Calculated properties

C₁₈H₁₀Cl₂O₂S₂ [P-1] (-2.4% [100] uniaxial strain) was studied in PET-MAD-S 1.6+D3(BJ) (machine-learned potential) (remark: without LO-TO splitting), where its highest optical phonon frequency at Γ equals 3201 1/cm.

Y₂AuPd₃ [P4mm] was studied in HSE06 hybrid DFT (remark: doubtful), where its N(E) within ~0.2 eV of EF equals 0.308 states/eV per atom.

Fe₂Co₉Cu [P4/mmm] was studied in mTASK, where its N(E) within ~0.4 eV of EF equals 0.673 states/eV per atom, its spin polarization around the Fermi energy equals -70.32 % and its maximum local spin moment equals 2.845 Bohr magnetons.

Within PBEsol+DMFT, BaYMn₄P₄ [P4/mmm] (at p = 4.5 GPa) is found to have a max. long-lived d moment (PM state) of 1.113 Bohr magnetons, a max. instantaneous d moment of 2.175 Bohr magnetons and a quasiparticle mass enhancement of 2.528.